cubic Na2S (sodium monosulfide) (space group Fm-3m, cubic)
functional: DFT-LDA
lowest optical phonon at the zone centre (negative if imaginary): 198.5 cm⁻¹

monoclinic KSbSe2 (space group P2/c, monoclinic), -4.5% biaxial strain in the (100) plane
functional: PET-MAD-S 1.6 (machine-learned potential)
lowest optical phonon at the zone centre (negative if imaginary): 23.21 cm⁻¹

rhombohedral In2PSb (space group R3m, rhombohedral), at 8 GPa
functional: r²SCAN
lowest optical phonon at the zone centre (negative if imaginary): 25.30 cm⁻¹

cubic Na2O (sodium monoxide) (space group Pn-3m, cubic), on the lattice of Ag2O
functional: RPBE
lowest optical phonon at the zone centre (negative if imaginary): -79.68 cm⁻¹

Al2Cu (space group P-3m1), +4.5% biaxial strain in the (11-20) plane, other dimensions held
functional: GGA-PBE
lowest optical phonon at the zone centre (negative if imaginary): 120.9 cm⁻¹

SnSiO4 (space group Cmmm), -3% biaxial strain in the (100) plane
functional: GGA-PBE
lowest optical phonon at the zone centre (negative if imaginary): 152.2 cm⁻¹

tetragonal silver monoiodide (space group P4/nmm, tetragonal)
functional: optB88-vdW
lowest optical phonon at the zone centre (negative if imaginary): 27.20 cm⁻¹

tetragonal Cu6PAs (space group P4/mmm, tetragonal)
functional: GGA-PBE
lowest optical phonon at the zone centre (negative if imaginary): 89.69 cm⁻¹

Bi2S3, sheet
functional: WC
lowest optical phonon at the zone centre (negative if imaginary): 42.43 cm⁻¹

α-elemental boron (space group R-3m, rhombohedral), +1.5% uniaxial strain along [1-100], other dimensions held
functional: r²SCAN
lowest optical phonon at the zone centre (negative if imaginary): 484.5 cm⁻¹

double perovskite barium yttrium niobate, +1% biaxial strain in the (111) plane, other dimensions held
functional: PET-MAD-S 1.6+D3(BJ) (machine-learned potential)
lowest optical phonon at the zone centre (negative if imaginary): -82.42 cm⁻¹

orthorhombic potassium lanthanum hafnium oxide (KLaHf2O6) (space group Amm2, orthorhombic)
functional: GGA-PBEsol
remark: doubtful
lowest optical phonon at the zone centre (negative if imaginary): -25.27 cm⁻¹